Calculated properties

HSE06@PBE predicts that InGa2N3 (P3m1) (sheared by +6.75% between the [11-20] and [0001] axes) has a theoretical smallest direct gap of 1.307 eV.